Computed values

| formula | space group | functional | vibrational free energy F_vib at T = 50 K [meV atom⁻¹] | vibrational free energy F_vib at T = 100 K [meV atom⁻¹] | vibrational free energy F_vib at T = 200 K [meV atom⁻¹] | vibrational free energy F_vib at T = 298 K [meV atom⁻¹] | vibrational free energy F_vib at T = 600 K [meV atom⁻¹] | vibrational free energy F_vib at T = 1000 K [meV atom⁻¹] |
|---|---|---|---|---|---|---|---|---|
| La₃SbO₇ | Cmcm | r2SCAN | 56 | 54 | 42 | 22 | -78 | -267 |
| Zn₃Ga₂Se₆ | R3 | r2SCAN | 28 | 24 | 2 | -30 | -173 | -421 |
| Ca(H₂SO₄)₂(HSO₄)₂ | P1̄ | r2SCAN+rVV10 | 142 | 140 | 130 | 116 | 47 | -90 |
| Zr₆CuBi₂ | P6̄2m | r2SCAN | 26 | 21 | 0.0 | -33 | -178 | -430 |
| SrRuO3 | Pnma | r2SCAN | 57 | 55 | 45 | 26 | -69 | -252 |
| AgIn2AsS2 | I-4m2 | r2SCAN+rVV10 | 29 | 22 | -2 | -36 | -185 | -442 |
| TaPtAl | F4̄3m | r2SCAN | 36 | 33 | 17 | -9 | -131 | -353 |
| BiCdS2Br | C2/m | r2SCAN | 25 | 18 | -8 | -45 | -202 | -470 |
| Al₅As₂PSe₃ | Pmm2 | r2SCAN | 44 | 41 | 26 | 2 | -113 | -323 |
| CuAl₃Se₅ | P1 | r2SCAN | 36 | 33 | 14 | -14 | -143 | -373 |
| palladium diarsenide | Pa3̄ | r2SCAN | 34 | 31 | 15 | -11 | -136 | -360 |
| thortveitite-type indium pyrosilicate | - | r2SCAN | 85 | 84 | 76 | 62 | -13 | -165 |
| BeCdSi2As4 | I-4 | r2SCAN | 44 | 41 | 27 | 2 | -112 | -322 |
| LiC5H3O4N2·H2O | P1 | r2SCAN+rVV10 | 182 | 181 | 175 | 165 | 114 | 6 |
| Rb₂AgHg₂Cl₈ | C2/m | r2SCAN+rVV10 | 22 | 14 | -16 | -56 | -224 | -506 |
| rock salt lithium iodide | - | r2SCAN+rVV10 | 22 | 16 | -11 | -49 | -210 | -483 |
| Ca₃Ga₃SbSi₂O₁₄ | P321 | r2SCAN | 76 | 75 | 66 | 50 | -33 | -196 |
| phase III nitrate of potash | - | r2SCAN | 89 | 85 | 70 | 47 | -55 | -241 |
| CaIrO3 | Pnma | r2SCAN | 62 | 61 | 52 | 35 | -53 | -225 |
| sodium orthogermanate | P1̄ | r2SCAN | 57 | 55 | 45 | 26 | -71 | -255 |
| niobium subcarbide | P3̄m1 | r2SCAN | 62 | 61 | 51 | 34 | -55 | -230 |
| Mn₂GaCr₃S₈ | R3̄m | r2SCAN | 44 | 42 | 30 | 8 | -99 | -300 |
| TaRu₃ | I4/mmm | r2SCAN | 28 | 24 | 5 | -26 | -163 | -405 |
| Li₂MgSi | P4̄3m | r2SCAN | 48 | 47 | 36 | 17 | -83 | -274 |